Computed values

1. monoclinic Zn3CdS3Te (Cm), (010) facet, thickness t = 9.9 Å: r2SCAN ionization energy 5.71 eV
2. monoclinic WTa2Ge3Si3 (C2), Va_{Ta}^× defect, 27-atom supercell, referenced to the pure elements: r2SCAN+rVV10 defect formation energy 2.59 eV